First-principles data

| Crystal | Space group | System | Method | Result |
|---|---|---|---|---|
| BaSrSi | No. 216 | - | M05-2X | calculated minimum direct band gap 2.157 eV |
| ordered Ga0.5Al0.5N | No. 122 | +2.4% biaxial strain parallel to (100), zero out-of-plane strain | r2SCAN meta-GGA | mean nearest-neighbor separation 1.934 Å; shortest bond length from Al to its first coordination sphere 1.917 Å; maximum distance from Al to its first-shell neighbors 1.917 Å |